Computed values

Crystal  Symmetry  Functional  V/N [A^3/atom]
ZrNbWN5  No. 14  r2SCAN  13.2
Si2Te3  No. 178  rev-vdW-DF2  32.4